Simulation summary

Mn-Fe-Rh compound Mn5FeRh6 (space group Immm) by r2SCAN => states at the Fermi level 0.50 per eV per atom
lanthanum scandium selenide LaScSe2 (space group R3m) by r2SCAN => states at the Fermi level 0.34 per eV per atom
lanthanum iridium silicide La3Ir2Si4 (space group C2/m) by r2SCAN => states at the Fermi level 0.63 per eV per atom
Sm-Tl compound Sm3Tl5 (space group Cmcm) by r2SCAN => states at the Fermi level 0.50 per eV per atom
Mg-Rh-In compound Mg2RhIn2 (space group Ibam) by r2SCAN => states at the Fermi level 0.48 per eV per atom
MgNiRuGe (space group F-43m) by r2SCAN => states at the Fermi level 0.45 per eV per atom
cobalt zirconium nitride CoZr6N4 (space group Cmcm) by r2SCAN => states at the Fermi level 0.40 per eV per atom
Hf-Zr-Sn compound Hf3Zr2Sn2 (space group C2/m) by r2SCAN => states at the Fermi level 0.72 per eV per atom
Fe-Co-Rh compound Fe6CoRh (space group P4/mmm) by r2SCAN => states at the Fermi level 0.32 per eV per atom
Co-Ni-Rh compound Co2Ni5Rh (space group Pbam) by r2SCAN => states at the Fermi level 0.77 per eV per atom
strontium lanthanum iron oxide SrLaFe2O6 (space group P21/m) by r²SCAN+U => states at the Fermi level 0.13 per eV per atom
HfNbIr2 (space group P4/mmm) by r2SCAN => states at the Fermi level 0.75 per eV per atom
titanium manganese silicide Ti4Mn2Si5 (space group Ibam) by r2SCAN => states at the Fermi level 0.36 per eV per atom
Pa-Ru-Pt compound PaRuPt2 (space group P4/mmm) by r2SCAN => states at the Fermi level 0.82 per eV per atom
SmRhZn (space group Pnma) by r2SCAN => states at the Fermi level 0.46 per eV per atom
Sc-Co-Pd-Ag compound Sc4CoPd2Ag (space group R-3m) by r2SCAN => states at the Fermi level 0.54 per eV per atom
Ag2RuO4 (space group C2/m) by r2SCAN => states at the Fermi level 0.25 per eV per atom
Cu-Au-Al compound CuAu7Al2 (space group I4/mmm) by r2SCAN => states at the Fermi level 0.31 per eV per atom
Ca3Pd3Al (space group Cmcm) by r2SCAN => states at the Fermi level 0.45 per eV per atom
Sr-Au-In compound Sr4Au9In13 (space group P-6m2) by r2SCAN => states at the Fermi level 0.41 per eV per atom
Sc-Au-Zn compound Sc4AuZn3 (space group P4/mmm) by r2SCAN => states at the Fermi level 0.69 per eV per atom
Ca-Pt-Sn compound CaPtSn4 (space group P21/m) by r2SCAN => states at the Fermi level 0.37 per eV per atom
YAuAl (space group P-6m2) by r2SCAN => states at the Fermi level 0.35 per eV per atom
hafnium niobium carbide HfNbC2 (space group P4/mmm) by r2SCAN => states at the Fermi level 0.29 per eV per atom